Calculated properties

compound & space group & functional & width of the transparency window above the lowest plasmon [eV] & width of the hyperbolic energy window [eV] & chroma √(a*² + b*²) & L* & colour coordinate a* & CIELAB yellow-blue coordinate b* \\
\hline
Zr3C2Cl2 & P-3m1 & r2SCAN meta-GGA & 0.00 & 0.00 & 14 & 50 & 11 & -8 \\
orthorhombic YW2O6 & #26 & r2SCAN meta-GGA & 1.76 & 0.36 & 24 & 88 & -7 & 23 \\
3R-NbS2 & - & r2SCAN meta-GGA & 0.40 & 0.36 & 12 & 59 & 1 & -12 \\
rhombohedral CaY3Te3I2 & #160 & r²SCAN+rVV10 & 0.00 & 0.56 & 40 & 53 & 33 & 23 \\